Crystal  Space group  Functional  Mixing enthalpy with respect to F-43m Sc5CuS8 and F-43m Sc5CuSe8 [meV atom⁻¹]  Hole eff. mass (directional harmonic avg.) [m₀]
Sc5CuSe5S3  Cm, no. 8  PBEsol  -1.175  0.812